Simulation summary

Crystal & Space group & Case & observed & Method & Remark & Result \\
\hline
MgCa$_2$Ge$_2$ & #127 & - & - & r2SCAN & - & density 3.45 g/cm³; energy above competing phases 89 meV/atom; cohesive energy 3.34 eV/atom; states at Fermi level 0.42 per eV per atom \\
SiTe & #160 & - & - & optB88-vdW & - & net moment 0.0 μB/atom \\
SrNaSb & #129 & H$_\text{i}$ & - & r2SCAN, against HSE06's band edges & - & defect's donor level, below the conduction-band bottom 1.16 eV; interstitial hydrogen's acceptor level above the valence-band top 0.40 eV; defect's deepest level, from the nearer band edge 0.40 eV \\
Al$_3$Ru$_2$ & #139 & - & - & r2SCAN & - & density 6.97 g/cm³; energy above competing phases -20 meV/atom; cohesive energy 5.44 eV/atom; states at Fermi level 0.24 per eV per atom \\
Mg3MoO6 & R3 & - & - & r2SCAN+rVV10 & - & net moment 0.0 μB/atom \\
C15 Laves phase Rh$_2$Ba & - & - & - & r2SCAN & the magnetic order is undecided & size of the spin polarisation at Fermi level 29 % \\
Au & - & (110)-oriented surface & Au (Fm-3m): mean surface energy = 1.35 J/m² (solid-vapor interface) & r2SCAN & - & surface energy 1.0 J/m2 \\
CuSr$_2$O$_4$ & #139 & - & - & r2SCAN & - & volume 13 Å³/atom \\